Within TASK, Si on C's site near the interface of SiO2 on the polar faces of 4H-SiC (model 3) (3.8 Å into the 4H-SiC from interface 1, the Si face, (0001), of 4H-SiC against SiO2, at a site bonded to 4 Si) (remark: one site in one model; the same calculation in HSE06 missed its lab check) is found to have an effective U for charge state +1 of 0.66 eV.
The band of the antisymmetric C-H stretch of CH3 bonded to Si (4 modes per cell) at the reacting site after the step O-H* + SiMe3(OEt) → O-SiMe2(OEt)* + CH4 on α-cristobalite SiO2(101) with 4.9 single silanols per nm² (1.6 nm² cell) was studied in r2SCAN+rVV10 (remark: such values missed their lab check in r2SCAN+rVV10; the product may have lower forms), where its lowest harmonic frequency in the band equals 3098 1/cm and its harmonic wavenumber of the highest mode in the band equals 3104 1/cm.
one W atom adsorbed on Cu(100) containing 25 at.% W in the topmost layer was studied in DFT-PBEsol (remark: the same calculation in r2SCAN+rVV10 missed its lab check on metal adatoms; a lower site may have been missed; the adatom is metastable, as it's lower once it enters or rearranges the surface; the adatom is partly embedded, or the surface buckles under it; the added element's arrangement is assumed), where its E_ads (vs. isolated atom, negative = bound) equals -7.582 eV.
An interstitial chlorine atom (Cl_i) in Nb2N (#162) (other low-energy Cl position, neighbour shell 6 Nb/1 N, with host N displaced from ideal sites, 2.07 Å from the nearest ideal Nb site) was studied in r2SCAN+rVV10 on rescaled r2SCAN geometries (remark: not checked against measurements; the lowest interstitial has a host atom off its site, which may take a high barrier to reach), where its ΔE without ZPE vs. the lowest-energy r2SCAN site (Cl next to 6 Nb and 1 N, host N off-lattice) equals 0.06 eV.
Within TASK, near-interface V_Ge in a SiO2/Si0.5Ge0.5(001) stack (Si0.5Ge0.5 strained to the Si lattice) (9.1 angstroms inside the Si0.5Ge0.5 from interface 2, at a site with 2 Ge and 2 Si bonds) (remark: one site in one model; shallow levels aren't counted; a nearby site is lower; a lower state of another sort isn't counted) is found to have an energetically favoured charge state with EF at the top of the Si0.5Ge0.5 valence band of 0.00 e and a stable charge state for the Fermi level at the Si0.5Ge0.5 conduction band minimum of -2 e.
An ordered monolayer of the carboxylic acid C13H26O2 (R-COOH → RCOO* + H*, R = dodecyl, H* on a surface anion) on rutile SnO2, clean (110) surface was studied in optB88-vdW on rev-vdW-DF2 geometries (remark: not checked against measurements; sensitive to the slab's thickness; a small difference, which magnifies errors; at one density or more, not every molecule is bonded to the surface; at one density or more, protons moved, so the layer isn't quite the equation's product), where its ΔE_rxn per additional molecule for a coverage change from 3.11 to 4.66 nm⁻² (exothermic if negative) equals -2.3 eV.
gaseous SnMe2(NMe2) (name: (dimethylamido)dimethyltin) was studied in binary-encounter-Bethe (BEB) theory on Hartree-Fock orbitals with an ωB97M-V threshold (remark: this method missed its lab check), where its maximum total electron ionization cross section σ_max equals 18.0 Å².
An O atom (bonded to 1 In, 1 Ga and 2 Zn; 2.90 Å from the defect) at an O vacancy holding one H (charge +1; as H on metal; the missing O was bonded to 1 Ga and 3 Zn; nearest metals Ga at 1.7 Å, Zn at 2.0 Å, Zn at 2.1 Å, Zn at 2.6 Å and Zn at 3.4 Å) in amorphous 1:3:6 indium-gallium-zinc oxide was studied in LAK on r2SCAN geometries (remark: such values missed their lab check; a learned potential made the glass), where its NQCC C_Q for ¹⁷O equals -2.99 MHz.